Simulation summary

We ran MACE-MPA-0 (machine-learned potential) on HfZr2Pt4Bi4 (I-42m) and found that its volume per atom is 25.2 Å³ per atom. When Mo2TiSi2C5 (P3m1) is calculated with DFT-PBEsol, the formation enthalpy is 0.21 eV/atom. When Ga4AlB3N8 (Pmm2) is calculated with BLYP, the calculated Eg (direct) is 3.039 eV. We ran DFT (LDA) on Nb2W7 (P-3m1) (remark: doubtful: it includes the strain energy of another functional's geometry) and found that its formation enthalpy is -0.04 eV/atom.